Ba2CPNIBr (Cm) (superlattice period 1 + 1) was studied in PET-OMat-S (machine-learned potential), where its G_VRH equals 6.58 GPa, its aggregate Young's modulus Y (VRH) equals 17.61 GPa, its ω_max(Γ) of the simulation cell equals 1869 cm-1, its Poisson's ratio (Voigt–Reuss–Hill average) equals 0.339, its longitudinal wave speed cL in a polycrystal equals 2.692 km s⁻¹ and its polycrystalline transverse sound velocity equals 1.328 km s⁻¹.